Task: estimate the HSE06 result for the ruthenium interstitial in monoclinic HfO2 (in its lowest form at each charge) (remark: the spin is unsure; the supercell may bias an open shell's anisotropy; not checked against measurements).
Answer: dE_f/dε_∥ ((001) biaxial strain, tension positive, charge state +2, EF = E_VBM) -165 meV/% and strain derivative of the defect formation energy under uniaxial tension along [100], charge state +2, Fermi level at the VBM -36 meV/%

Task: estimate the CCSD(T)//ωB97X-D3(BJ) result for the gas-phase electron-impact dissociative ionization e + TaF2(OH) → TaF2⁺ + OH + 2e (remark: not checked against measurements).
Answer: thermochemical onset at 0 K 13.71 eV

Task: estimate the r2SCAN+rVV10 result for one H2O molecule in hydrogenated a-Si containing 10 atomic percent hydrogen (represented by H12Si108) (remark: not checked against measurements; a learned potential made the glass; for the intact gas, which may also react with the glass; in some cells the gas is partly an ion, which semilocal DFT favours, or a lower path may be missing, or what the saddle joins is unconfirmed, or one of the path's saddles is unconfirmed, so the barrier may be too low).
Answer: energy barrier for permeation from the gas phase to the highest saddle point on the most favourable path through the glass, median across 5 simulation cells 2.60 eV, permeation barrier including zero-point energy, from the gas phase to the top of the easiest path through the glass (median over 5 cells) 2.64 eV, diffusion energy barrier ΔE_diff (top of the easiest pathway through the glass, with the lowest-energy site as zero), median value for 5 cells 3.13 eV and diffusion activation barrier ED with zero-point vibrational energy (deepest well to the highest point on the easiest path through the amorphous matrix, median for 5 cells) 3.10 eV

Task: estimate the B2GP-PLYP-D3(BJ)//ωB97X-D3(BJ) result for the SiF4⁻ + NH3⁺ ion-pair channel of gas-phase SiF4(NH3) under electron impact (remark: not checked against measurements).
Answer: thermochemical onset at 0 K 10.74 eV

Task: estimate the HSE06//r2SCAN+rVV10 result for the reaction NH2(surface) + 1/2 Br2(g) → Br(surface) + 1/2 N2(g) + H2(g) on reorganized amorphous Si3N4 surface with NH2 and NH terminations after displacement of 1.7 NH2 nm⁻² by Br (1.16 nm² cell) (remark: not checked against measurements; its edge-sharing tetrahedra may be unusually reactive; one patch of a glass that a learned potential made).
Answer: avg. reaction energy, zero to current coverage 0.17 eV

Task: estimate the r2SCAN+rVV10 result for a single Te atom adsorbed on a suspended 2H-MoTe2 monolayer (remark: such values missed their lab check).
Answer: acceptor ionization energy (0/−) 1.38 eV, (0/−) charge transition level below the CBM -0.20 eV and absolute (0/-1) transition level (vacuum level = 0) -3.70 eV

Q: What does r2SCAN on HSE06 geometries give for interstitial Zr in diamond cubic Si [Fd-3m] (charge +1, spin 3/2, about Td symmetry, nucleus: Si with 4 Si at 2.34 to 2.36 Å, 4.54 Å from the atom with the most spin, mean of 12 alike)?
A: The spin-up minus spin-down electron count in the atom's Voronoi cell is 0.012 electrons.

Q: What does r2SCAN give for an In atom (with a share of the trapped electrons; neighbours O at 2.18, 2.20, 2.22 and 2.23 Å; nearest metal In at 3.09 Å; 2.04 Å from the defect) at an O vacancy (charge 0; the missing O was bonded to 3 In and 1 Zn; nearest metals In at 1.8 Å, In at 2.0 Å, Zn at 2.1 Å, In at 2.6 Å and Ga at 3.3 Å) in amorphous phase of In-Ga-Zn-O with 2:1:1 cation stoichiometry (remark: a learned potential made the glass)?
A: The increase in s-electron count within the atomic sphere relative to the same atom without the defect is 0.10.

Task: estimate the HSE06 on r2SCAN geometries result for an O atom (bonded to 2 In and 1 Ga; 3.99 Å from the defect) at an O vacancy holding one H (charge -1; as H on metal; the missing O was bonded to 1 In and 2 Zn; nearest metals Zn at 1.6 Å, Zn at 1.9 Å, In at 2.0 Å, Zn at 3.0 Å and Zn at 3.1 Å) in amorphous phase of In-Ga-Zn-O with 1:1:2 cation stoichiometry (remark: such values missed their lab check; a learned potential made the glass; it may ionize in a larger cell; metals trap two of the electrons, and in HSE06 such forms are almost never as stable as charge +1).
Answer: ¹⁷O NMR quadrupolar coupling parameter C_Q 5.44 MHz

Q: What does r2SCAN+rVV10 give for the band of the In-F stretch of F bonded to two In (4 modes per cell) on fluorinated bixbyite In2O3(111), with 10.1 F per nm² (1.8 nm² cell) (remark: such values missed their lab check in r2SCAN+rVV10; one of several forms of this termination; noisy force constants; less sure, as it couples to atoms that were held)?
A: The ω_harm (intensity-weighted mean) is 432 cm^-1.

Q: What does B2GP-PLYP-D3(BJ)//ωB97X-D3(BJ) give for the removal of one oxygen atom from an isolated AsO2I molecule to leave AsOI (remark: not checked against measurements)?
A: The bond dissociation energy at 0 K is 2.97 eV.

Task: estimate the optB88-vdW//rev-vdW-DF2 result for the reaction Me-amd* + O* → CH3NC(CH3)NCH2* + OH* on Ni(111) (Me-amd: N,N'-dimethylacetamidinate) (remark: the same calculation in rev-vdW-DF2 missed its lab check).
Answer: activation energy relative to the separately adsorbed reactants 1.23 eV

Task: estimate the ωB97M-V//r2SCAN+rVV10 result for AlCl3 on mono-H-terminated Ge(100)-(2×1), both dimer atoms carrying one H each (coverage 0.78 per nm², intact) (remark: not checked against measurements).
Answer: adsorption energy referenced to half a gas-phase Al2Cl6 molecule -0.23 eV

Q: What does r2SCAN give for P21/c monoclinic Hf0.5Zr0.5O2 with 3.12% Gd and 3.12% Ga cation-site substitution and 1.56% compensating O-site vacancies (stress-free, one quasi-random Hf15Zr15GdGaO63 cell) (remark: not checked against measurements)?
A: The ⟨ε∞⟩ is 4.64.

Q: What does r2SCAN on r2SCAN+rVV10 geometries give for intact adsorbed hexafluoroacetylacetone (enol) on clean α-Al2O3(0001) (coverage 0.73 per nm²) (remark: at best metastable, as a reacted form is lower; a bond of the surface opens)?
A: The E_vac(with adsorbate) − E_vac(without adsorbate) is 0.01 eV.

Task: estimate the HSE06 result for polar orthorhombic (Pca21) ZrO2 with Y on 6.25% of the cation sites, Ga on 6.25% of the cation sites and compensating vacancies on 3.12% of the O sites (stress-free, one quasi-random Zr28Y2Ga2O62 cell) (remark: not checked against measurements; the polar phase is strongly distorted).
Answer: Hill-averaged bulk modulus 195 GPa and Hill-averaged shear modulus 85 GPa

Q: What does PBEsol give for the 1/2⟨110⟩ 60° dislocation in cubic Pt [Fm-3m, #225] (Burgers vector 1/2⟨110⟩, line along ⟨110⟩, glide plane (111), dipole array with cores 22 Å apart) (remark: not checked against measurements)?
A: The minimum relative change in atomic Voronoi volume at the dislocation core, relative to bulk is -1.8 %, the maximum change in atomic Voronoi volume relative to bulk at the dislocation core is 7.8 % and the distance over which the edge component of the slip rises from 25% to 75% of its total is 7.7 Å.

Task: estimate the r2SCAN result for Co in fcc Ir at the Σ = 11 symmetric tilt boundary, GB plane (113), rotation axis [1-10] (substituting on the most compressed Ir site, one solute atom per 0.86 nm²) (remark: this method missed its lab check).
Answer: dopant or impurity segregation energy, bulk Ir substitutional site as zero (negative if trapped) -0.06 eV

Task: estimate the r2SCAN result for a Si dangling bond bonded to two O atoms and one Si atom near the interface between SiO2 and Si(110) (1.4 Å into the amorphous SiO2 from interface 1, total charge 0, reaction: Si• + HF → Si-F + H) (remark: one path at one site in one model; the released atom ends up bonded, not free; not checked against measurements).
Answer: initial-state energy on the reaction path, measured from the bare neutral dangling bond and isolated HF -0.17 eV, final-state energy on the reaction path, measured from the unreacted neutral dangling bond and isolated HF -1.38 eV and E(separated products) − E(separated reactants) -0.69 eV

Task: estimate the r2SCAN on PBEsol geometries result for randomly placed H atoms on N sites in TaN [Fm-3m] (12.0 per 100 lattice sites, or 24% of the N sites) (remark: the perfect host distorts too).
Answer: DOS at EF 0.27 states/(eV atom)

Task: estimate the LAK on r2SCAN geometries result for an O atom (bonded to 2 In and 1 Ga; 2.74 Å from the defect) at an O vacancy holding one H (charge +1; as H on metal; the missing O was bonded to 2 In and 1 Ga; nearest metals Ga at 1.7 Å, In at 2.1 Å, In at 2.8 Å, Ga at 3.1 Å and Ga at 3.2 Å) in amorphous ternary oxide containing indium and gallium in a mole ratio of 1 to 1 (remark: such values missed their lab check; a learned potential made the glass).
Answer: ¹⁷O NMR quadrupolar coupling parameter C_Q 4.62 MHz

Task: estimate the PBEsol + defect scattering theory result for a substitutional germanium impurity at the silicon site in orthorhombic ZrSi2 [Cmcm, #63] (the 4c Si site whose nearest neighbor is Si at 2.39 Å) (remark: not checked against measurements).
Answer: Δρ0,avg/c in the dilute limit 0.314 μΩ cm per at.%

Task: estimate the harmonic transition-state theory on rev-vdW-DF2 result for Al(C2H5)3Cl* → Al(C2H5)3* + Cl* on Al/Sc-terminated Al3Sc(111) (remark: this method missed its lab check on barriers; the barrier may be too low, as DFT didn't follow the whole path).
Answer: log₁₀ of the forward rate constant kf (s⁻¹) at 200 °C 10.7, log₁₀ of the forward rate constant kf (s⁻¹) at 300 °C 10.9, log₁₀ of the forward rate constant kf (s⁻¹) at 400 °C 11.1 and lg(k_rev/s⁻¹) at 300 °C, site-normalised, unit coverages 7.1

Q: What does ωB97X-D3(BJ) give for gaseous BBr2(SH)⁺ (doublet, cation of: dibromo(sulfanyl)borane)?
A: The Hirshfeld partial charge on boron is 0.14 e, the minimum Hirshfeld charge on a single Br atom is 0.16 e, the highest Hirshfeld charge on any Br atom is 0.22 e, the net Hirshfeld charge on the hydrosulfide ligand is 0.48 e, the spin population (Hirshfeld) of the boron atom is 0.02 and the minimum Hirshfeld spin population on any Br atom is 0.00.

Q: What does PBEsol ΔSCF on HSE06 geometries give for an Al atom (bonded to 4 N at 1.85 to 2.13 Å; 2.0 Å from the defect's centre; 0.7 Å into the Al0.25Ga0.75N from the interface at the Ga face (0001) of GaN) at interstitial H (charge +1; 2.7 Å into the Al0.25Ga0.75N from the interface at the Ga face (0001) of GaN) in a stack of pseudomorphic Al0.25Ga0.75N on GaN(0001) (remark: atoms' shifts narrowly missed their lab check; one small model of the interface; the alloy is an ordered stand-in; the frozen core made Al's shifts 12% off in test molecules)?
A: The Al 2p core-level shift (CLS) referenced to the same atom in the defect-free cell is 0.88 eV, the initial-state contribution to the Al 2p core-level shift relative to the same atom without the defect is 0.93 eV and the final-state contribution to the Al 2p core-level shift relative to the same atom without the defect is -0.05 eV.

Task: estimate the r2SCAN result for an O atom (bonded to 1 In, 1 Ga and 1 Zn; 3.83 Å from the defect) at interstitial H (charge +1; as a hydroxyl; nearest metals Ga at 2.4 Å, Zn at 2.6 Å, Ga at 3.2 Å, In at 3.2 Å and Ga at 3.4 Å) in reduced-density amorphous InGaZnO4 (ρ = 4.75 g cm⁻³) (remark: such values missed their lab check; a learned potential made the glass; includes a lasting rearrangement of the glass).
Answer: ¹⁷O NMR quadrupolar coupling parameter C_Q 5.11 MHz and EFG asymmetry parameter η 0.22

Task: estimate the transition-state theory on HSE06-D3(BJ)//r2SCAN+rVV10 result for the reaction N2H4(g) → NH2* + NH2* (dissociative adsorption; NH2 goes to the Ga atom and NH2 to the N atom) at two top atoms that surface each other across a trough (bare Ga and bare N) on clean (10-10) surface of GaN (1.32 nm² cell) (remark: r2SCAN+rVV10 missed its lab check on barriers).
Answer: lg(r/s⁻¹) per free surface site, gas → TS, 1 Torr, 700 °C -1.4, lg(r/s⁻¹) per free surface site, gas → TS, 1 Torr, 900 °C -0.7, lg(r/s⁻¹) per free surface site, gas → TS, 1 Torr, 1100 °C -0.2, log10 k (s⁻¹) for barrier crossing from the adsorbed state, 700 °C 0.4, log10 k (s⁻¹) for barrier crossing from the adsorbed state, 900 °C 2.9 and log10 k (s⁻¹) for barrier crossing from the adsorbed state, 1100 °C 4.6

Task: estimate the RPBE//rev-vdW-DF2 result for the H-transfer step from adsorbed CHNH2 to the Mo(321) surface, CHNH2* → CHNH* + H*.
Answer: energy barrier for the surface reaction from the adsorbed initial state 1.00 eV

Task: estimate the LAK on r2SCAN geometries result for an O atom (bonded to 1 Ga and 2 Zn; 3.27 Å from the defect) at an O vacancy (charge 0; the missing O was bonded to 1 Ga and 2 Zn; nearest metals Ga at 1.5 Å, Zn at 1.6 Å, Zn at 2.6 Å, Ga at 2.9 Å and Zn at 3.7 Å) in amorphous In-Ga-Zn oxide (In:Ga:Zn = 1:3:6) (remark: such values missed their lab check; a learned potential made the glass; includes a lasting rearrangement of the glass).
Answer: ¹⁷O NMR quadrupolar coupling parameter C_Q 3.53 MHz

Q: What does r2SCAN+rVV10 give for a surface O atom (bonded to Si, and to Si of the adsorbate; 0.1 Å above the adsorbate-free surface's top heavy atom) beside the adsorbed product of the step O-SiH(NMe2)2* + H2O → O-SiH(NMe2)(OH)* + HNMe2 (earlier: SiH(NMe2)3 binds at O-H and loses NMe2 as HNMe2) on α-cristobalite SiO2(101) with 4.9 single silanols per nm² (coverage 0.61 per nm²) (remark: the product may have lower forms)?
A: The O-Si bond distance is 1.60 Å and the length of the O-Si bond to the adsorbed species is 1.62 Å.

Task: estimate the PBEsol result for (La, W) co-doped monoclinic Hf0.5Zr0.5O2 (P21/c) with 12.5% La and 6.25% W on the cation sites (stress-free, one quasi-random Hf13Zr13La4W2O64 cell) (remark: the monoclinic phase is strongly distorted; linear only in small fields).
Answer: mean static relative permittivity at constant strain 27.7, smallest eigenvalue of the static εr tensor at zero strain change 19.8, median principal value of the static relative permittivity tensor, constant strain 29.0 and largest principal low-frequency dielectric constant, clamped (fixed strain) 34.3

Task: estimate the HSE06-D3//r2SCAN+rVV10 result for HfCp2Cl2 adsorbed on amorphous Si2N2O with 1.7 NH2, 3.4 OH and 3.4 NH per nm² (coverage 0.85 per nm², intact) (remark: not checked against measurements; one small patch, and a learned potential made the glass; the surface is metastable, as it has a lower form).
Answer: energy of adsorption, negative when adsorption is favorable -1.09 eV